Q: What does SCAN give for Y2Ir2In [Immm]?
A: The density of states within about 0.2 eV of the Fermi level is 0.654 states/eV per atom.